We ran RPBE//rev-vdW-DF2 on CHC(O)CHC(O)O adsorbed on the Rh(100) surface (remark: the same calculation in rev-vdW-DF2 missed its lab check) and found that its ΔE_f (vs. CH4(g), H2O(g), H2(g)) is 7.09 eV.

We ran harmonic transition-state theory on r2SCAN+rVV10//rev-vdW-DF2 on the reaction CpH* → cyclo[CCH2CHCHCH]* + H* on Hf/N-terminated HfN(100) (remark: the same calculation in rev-vdW-DF2 missed its lab check on barriers) and found that its log10(k_1/s⁻¹), forward step, T = 200 °C is -4.0, its log10(k_1/s⁻¹), forward step, T = 300 °C is -0.8, its log10(k_1/s⁻¹), forward step, T = 400 °C is 1.5, its log10 of the reverse rate constant in s⁻¹ at 300 °C, per site at unit coverages is 2.4 and its log10 γ at 300 °C, γ = reaction probability per gas-surface collision is 0.0.

We ran r2SCAN+rVV10 on a shorted metal-ferroelectric-metal structure of Pca2_1 Hf0.5Zr0.5O2(001) with O-terminated IrO2(100) as top and bottom electrodes (8 cation planes thick, ordered alloy, rutile IrO2 strained to fit the film, abrupt single-domain model, polarization counted from cubic fluorite, with 1/2 O added and 1/2 H added for each outermost cation at its top interface, polarized toward the top interface) (remark: not checked against measurements) and found that its zero-field surface-normal polarization of the local structure at mid-thickness (cubic fluorite taken as P = 0) is 55.2 μC cm⁻², its out-of-plane strain at the film center relative to bulk with the same in-plane lattice parameters is -0.2 % and its average out-of-plane polar displacement of cations relative to anions in the bulk is 0.29 angstrom.

We ran r²SCAN on vanadium (V, which isn't a vacancy) on Si's site next to interstitial H in 4H-SiC [P63mc] (4H polytype, charge +2, on the Si site with 4 C at 1.88 to 1.89 Å) and found that its C Bader charge (mean of 3 atoms, 2.0 Å from defect centre) is -2.27 e, its Bader charge of one C atom 2.1 Å from the defect center is -1.95 e, its Bader charge of one C atom 3.0 Å from the defect center is -2.51 e, its Si Bader charge (mean of 3 atoms, 3.1 Å from defect centre) is 2.75 e, its Si Bader charge (mean of 3 atoms, 3.2 Å from defect centre) is 2.69 e and its C Bader charge (mean of 3 atoms, 3.6 Å from defect centre) is -2.72 e.

When gaseous GeCl2(PMe3) (name: dichloro(trimethylphosphine)germanium) is calculated with G0W0@ωB97X-D3(BJ)//ωB97X-D3(BJ), the binding energy of the occupied level numbered 1 from the HOMO, degenerate sets counted once is 8.5 eV, the binding energy of the occupied level numbered 2 from the HOMO, degenerate sets counted once is 10.1 eV, the binding energy of the occupied level numbered 3 from the HOMO, degenerate sets counted once is 10.3 eV, the binding energy of the occupied level numbered 4 from the HOMO, degenerate sets counted once is 10.7 eV, the binding energy of the occupied level numbered 5 from the HOMO, degenerate sets counted once is 11.3 eV and the binding energy of the occupied level numbered 6 from the HOMO, degenerate sets counted once is 11.8 eV.

When antipolar Pbca-HfO2 with 6.25% of the host cations replaced by scandium and 3.12% by molybdenum (cell and ions relaxed to zero stress, single Hf29Sc2MoO64 SQS cell) is calculated with LDA (remark: not checked against measurements), the shortest axis of the pseudocubic unit cell is 4.939 angstrom, the intermediate pseudocubic lattice constant is 4.995 angstrom and the long-axis lattice parameter of the pseudocubic cell is 5.168 angstrom.

We ran harmonic transition-state theory on r2SCAN+rVV10//rev-vdW-DF2 on the reaction Si2H6* → 2 SiH3* on Si-terminated TaSi2(10-12) precovered with 15.7 F per nm² (1.53 nm² cell) (remark: the same calculation in rev-vdW-DF2 missed its lab check on clean surfaces' barriers; the layer has a lower arrangement that the search missed; the barrier may be too high, as the path starts above the reactants' lowest state; the surface itself rearranges; counts from the reactant's rearranged layer; the top may be too high, as its layer is in a higher form than the reactant's; the search may have missed a lower arrangement of the layer; may include a further rebuilding of the surface; a lower path, on which other bonds change too, may exist) and found that its log10 of the reactive sticking coefficient at 300 °C, neglecting site blocking by the layer is -16.1.

When interstitial H in amorphous In2O3 (in cells of 150 atoms) (site mean) is calculated with DD-PBE0 (remark: a learned potential made the glass; leaves out levels buried in the valence band, so may be too shallow), the occupied Kohn–Sham level of H with respect to the conduction-band bottom at charge -1 is -2.00 eV.

When P_O in zincite (ZnO) (μ_tot(q = +6) = 1 μB, μ_tot(q = +5) = 0 μB) is calculated with HSE (remark: it has rearranged away from the named sites; the same atoms are lower as another defect; an unsure charge correction), the ΔQ (+6/+5) is 8.73 amu^½ Å and the largest atomic displacement between the +6 and +5 charge states is 0.64 angstrom.

When an ordered alloy with Mn substituting for 1 of 16 Ru atoms in Ru [P6_3/mmc] (cell formula Ru15Mn, SG P-6m2, charge 0, tensile axis [0001], other σ_ij = 0) is calculated with r²SCAN, the lateral strain ε_lat parallel to [2-1-10] at 1% axial extension is -0.2 %, the lateral strain ε_lat parallel to [2-1-10] at 2.5% axial extension is -0.5 %, the lateral strain ε_lat parallel to [2-1-10] at 5% axial extension is -0.9 %, the lateral strain ε_lat parallel to [2-1-10] at 7.5% axial extension is -1.2 %, the lateral strain ε_lat parallel to [2-1-10] at 8.8% axial extension is -1.4 % and the lateral strain ε_lat parallel to [2-1-10] at 10% axial extension is -1.6 %.

When the Sr_Hf–Li_i complex in m-HfO2 (μ_tot(q = +1) = 0 μB, μ_tot(q = 0) = 1 μB) is calculated with HISS (remark: one charge is never the lowest (negative U); the carrier changes its orbital on the way; one vibration describes it poorly; the host also self-traps holes; such barriers missed their lab check, and real ones can be far lower), the classical thermal barrier for hole capture from the 1D configuration-coordinate model, starting charge state 0 is 1.27 eV.

When an O atom (bonded to 3 In; 2.74 Å from the defect) at an O vacancy holding two H (charge 0; as two H on metals; the missing O was bonded to 2 In and 2 Ga; nearest metals Ga at 1.6 Å, Ga at 1.9 Å, In at 2.9 Å, In at 3.4 Å and In at 3.5 Å) in amorphous In-Ga-Zn oxide (In:Ga:Zn = 3:2:1) is calculated with HSE06 on r2SCAN geometries (remark: such values missed their lab check; a learned potential made the glass; includes a lasting rearrangement of the glass), the ¹⁷O quadrupolar coupling constant C_Q is 6.45 MHz.

When Si(CH3)2(OH)-OSi(OH)3 (cluster model of a low-k organosilicate) undergoing aqueous Si-O bond cleavage by HO2⁻ that retains its O-O bond (3 additional explicit water molecules, 1 M etchant, associative mechanism) is calculated with LC-ωPBE-D3(BJ)/SMD//B3LYP-D4 (remark: this method missed its lab check), the ΔG of the reactant complex vs. separated reactants (25 °C) is -16.6 kJ/mol, the G_rel of the Si–O bond-forming, H-transfer transition state TS1 (25 °C, zero at separated reactants) is 46.8 kJ/mol, the G(adduct intermediate) − G(separated reactants) at 25 °C is 32.7 kJ/mol, the Gibbs free energy change ΔG on going from the separated reactants to the second TS (Si–O scission) at 25 °C is 51.6 kJ/mol and the relative free energy of the product complex (PC) at 25 °C, with the sum of the isolated reactants set to zero is 3.5 kJ/mol.

We ran RPBE//r2SCAN+rVV10 on a neutral Bi atom on Si's site in clean silicon (001) 2×1 surface under an equibiaxial in-plane strain of −1.5% (lateral cell area of 2.29 nm²) (remark: r2SCAN+rVV10 missed its lab check; may include the trapping of the dopant's carrier; the reference's carrier lies at the surface, so it depends on that one's depth) and found that its segregation energy from layer 9 to the surface layer, negative if favorable is -2.32 eV, its E_seg(9→2), negative = favourable is -0.72 eV, its segregation energy from layer 9 to layer 3 (between dimer rows), negative if favorable is -0.46 eV, its segregation energy to the 3rd atomic layer from the 9th, under a dimer row (negative = energetically favored) is -0.23 eV, its segregation energy from layer 9 to layer 4 (between dimer rows), negative if favorable is -0.41 eV and its E_seg, 9th → 4th layer, under a dimer row (negative if favorable) is -0.21 eV.

When Si on B's site in BN [F-43m] (charge 0, spin 1/2, about C3v symmetry, nucleus: Si with 4 N at 1.68 to 1.69 Å, part of the defect and with the most spin) is calculated with DD-PBE0 on HSE06 geometries (remark: this charge is never the stable one; the cell is far too small for this state; the isotropic part lacks core polarization), the ²⁹Si isotropic hyperfine coupling constant is -7.62 MHz and the axial component b of the ²⁹Si hyperfine tensor (A∥ = a + 2b) is -4.59 MHz.

We ran optB88-vdW//rev-vdW-DF2 on AlH3(N(CH3)3) adsorbed on Al/Ni-terminated NiAl(110) precovered with 3.0 (EtCp) per nm² (lateral cell area: 1.64 nm²) (remark: the same calculation in rev-vdW-DF2 missed its lab check on clean surfaces; the clean surface's cell may differ in width) and found that its adsorption energy penalty vs. the clean surface (positive = weaker binding) is 0.67 eV.